compound & theory & remark & bond dissociation energy at 0 K [eV] \\
\hline
gas-phase dissociation GeH2(OMe)2 → GeH2(OMe) + OCH3 & r2SCAN-D4//ωB97X-D3(BJ) & not checked against measurements & 3.60 \\